DFT results

Crystal  Space group  measured  Functional  Result
VYSe₄  P1̄  -  r2SCAN+rVV10 shifted to the HSE06 gap  refractive index at 589 nm at 16° to the c axis 3.16; refractive index at 589 nm for light polarized at 25° to b 3.45; RI at 589 nm (vibration direction 14° from a) 3.89
Ga₂MgGeN₄  I4̄2m  -  r2SCAN shifted to the HSE06 gap  RI at 589 nm (polarization ⊥ c) 2.24; refractive index n in the crystallographic c direction at λ = 589 nm 2.26
KSeF5  Pnma  -  r2SCAN shifted to the HSE06 gap  refractive index at 589 nm for light polarized along a 1.48; refractive index n along [010] at λ = 589 nm 1.60; refractive index n in the crystallographic c direction at λ = 589 nm 1.59
RhLiK₂Br₆  P3̄m1  -  r2SCAN+rVV10 shifted to the HSE06 gap  RI at 589 nm (polarization ⊥ c) 2.04; refractive index n in the crystallographic c direction at λ = 589 nm 2.01
C20H14N4O4  P-1  -  r2SCAN+rVV10 shifted to the HSE06 gap  RI at 589 nm (vibration direction 25° from a) 1.60; refractive index at 589 nm at 50° to the c axis 1.98; refractive index at 589 nm for light polarized at 40° to b 3.47
germanium disulphide  I4̄2d  GeS2 (amorphous): refractive index 2.2 (at 589 nm)  r2SCAN shifted to the HSE06 gap  RI at 589 nm (polarization ⊥ c) 2.48; refractive index n in the crystallographic c direction at λ = 589 nm 2.40
C₁₁H₁₇N₅O₅  C2  -  r2SCAN+rVV10 shifted to the HSE06 gap  refractive index n along [010] at λ = 589 nm 1.55; refractive index n in the crystallographic c direction at λ = 589 nm 1.80; refractive index at 589 nm normal to the bc plane 1.89
CuK₂IBr₆  I4/mmm  -  r2SCAN+rVV10 shifted to the HSE06 gap  RI at 589 nm (polarization ⊥ c) 1.52; refractive index n in the crystallographic c direction at λ = 589 nm 2.90